First-principles data

Ge(SO4)2 (C2/c), at 300 K
functional: r2SCAN+rVV10
50% thermal conductivity accumulation frequency at 100 nm grain size: 64 1/cm
90% thermal conductivity accumulation frequency at 100 nm grain size: 234 1/cm

Cd4Se3S (Pmn21)
functional: r2SCAN+rVV10
highest lattice vibrational frequency: 285 1/cm
maximum ω_LO(Γ): 285 1/cm
phonon band centre: 136 1/cm
first-moment Debye temperature: 261 K
widest gap in the phonon density of states: 64 1/cm
vibrational energy at 0 K: 25.3 meV per atom

NaAlGe (P4/nmm)
functional: DFT (r2SCAN)
remark: may be too low, without LO-TO splitting
highest lattice vibrational frequency: 356 1/cm

AgBiSCl2 (Cmcm)
functional: DFT (r2SCAN)
avg. on-site spring constant k of Ag: 53 N/m
avg. on-site spring constant k of Bi: 96 N/m
avg. on-site spring constant k of S: 127 N/m
avg. on-site spring constant k of Cl: 47 N/m

ordered Mg0.25Cd0.75Te (I-42m)
functional: r2SCAN+SOC
intrinsic S at 900 K: -514 μV/K

Ag2HgGeO4 (Fmm2), holes
functional: r2SCAN+SOC
remark: The undoped crystal's own electrons and holes change the coefficient by 10 μV/K or more up to 10²¹ per cm³ at 300 K, up to 10²¹ at 600 K and up to 10²¹ at 900 K, and the second set's often at heavier doping and lower temperature too. Those values, of which some even have their sign reversed, hang on the overlap, and on giving electrons and holes the same relaxation time. r2SCAN can close a real gap. HSE06 gives these bands a gap of 0.81 eV
thermopower S with 1e+18 carriers/cm³ at 900 K: -64 μV/K
thermopower S with 1e+19 carriers/cm³ at 900 K: -63 μV/K
thermopower S with 1e+20 carriers/cm³ at 900 K: -58 μV/K
thermopower S with 1e+21 carriers/cm³ at 900 K: 9 μV/K

CuRhSnS4 (Imma), mobile electrons
functional: r2SCAN+SOC
remark: The undoped crystal's own electrons and holes change the coefficient by 10 μV/K or more up to 10¹⁹ per cm³ at 900 K, and the second set's often at heavier doping and lower temperature too. Those values hang on the gap, and on giving electrons and holes the same relaxation time. r2SCAN usually makes a gap too narrow. HSE06 gives these bands a gap of 1.55 eV
thermopower S with 1e+18 carriers/cm³ at 600 K: -639 μV/K
thermopower S with 1e+19 carriers/cm³ at 600 K: -443 μV/K
thermopower S with 1e+20 carriers/cm³ at 600 K: -253 μV/K
thermopower S with 1e+21 carriers/cm³ at 600 K: -101 μV/K

Si3C (P-4m2)
functional: DFT (r2SCAN)
axial thermal expansivity (1/a)(da/dT) at room temperature: 2.5 ×10⁻⁶ K⁻¹
axial thermal expansivity (1/b)(db/dT) at room temperature: 2.5 ×10⁻⁶ K⁻¹
c-axis CTE at room temperature: 4.0 ×10⁻⁶ K⁻¹